Relaxed structures from a DFT study of a free-standing (110) film of 8 cation layers cut from polar orthorhombic (Pca21) HfO2; polar axis c, at +3% biaxial strain, bare

They can include metastable forms, forms that only their symmetry keeps from distorting, and reference structures, such as a clean host or a free molecule. Many lattices were held, and may come from another functional. Learned potentials proposed many of the starting structures, and made any amorphous part.

A film (16 Hf and 32 O atoms), relaxed in r2SCAN+rVV10:
48
Lattice="5.1893 0 0 0 7.4592 0 0 0 27.5" pbc="T T F"
O 2.897 0.504 7.004
O 4.979 4.244 7.007
O 0.392 1.317 7.576
O 2.29 5.046 7.579
Hf 1.258 3.155 7.655
Hf 1.423 6.884 7.654
Hf 3.914 0.944 8.719
O 3.04 2.77 8.654
Hf 3.957 4.676 8.721
O 4.834 6.5 8.662
O 0.456 3.567 9.423
O 2.224 7.299 9.423
O 4.8 1.003 10.641
O 3.068 4.73 10.641
Hf 1.383 3.721 11.259
Hf 1.294 7.449 11.257
O 2.227 1.896 11.428
O 0.449 5.626 11.429
O 4.856 3.301 12.353
O 3.01 7.03 12.352
Hf 3.927 1.512 12.533
Hf 3.938 5.241 12.534
O 0.414 0.453 13.129
O 2.261 4.185 13.131
O 3.008 1.574 14.369
O 4.855 5.305 14.371
Hf 1.332 0.517 14.965
Hf 1.342 4.247 14.967
O 0.413 2.458 15.146
O 2.259 6.187 15.148
O 4.82 0.133 16.071
O 3.042 3.862 16.072
Hf 3.886 2.038 16.24
Hf 3.975 5.768 16.243
O 2.201 1.028 16.859
O 0.469 4.754 16.859
O 4.812 2.19 18.077
O 3.044 5.918 18.077
Hf 1.311 1.081 18.779
O 2.228 2.987 18.847
Hf 1.355 4.813 18.781
O 0.434 6.716 18.837
Hf 4.01 2.602 19.845
Hf 3.845 6.333 19.846
O 2.977 0.711 19.921
O 4.876 4.44 19.924
O 0.288 1.511 20.493
O 2.372 5.254 20.496
